{"compound": "Fe3Ni4Al", "space_group": "I4/mmm", "method": "r2SCAN meta-GGA", "L*": 82, "colour parameter a*": -1, "CIE 1976 b* coordinate": -1, "C* (CIELAB color)": 1}
{"compound": "trigonal Zr₃C₂", "space_group": "P3̄m1", "method": "r2SCAN meta-GGA", "L*": 70, "colour parameter a*": 5, "CIE 1976 b* coordinate": 3, "C* (CIELAB color)": 6}